Calculated properties

We ran PBEsol on K3Ta(O2)4 (space group I-42m) and found that its formation energy per atom is -1.5 eV per atom.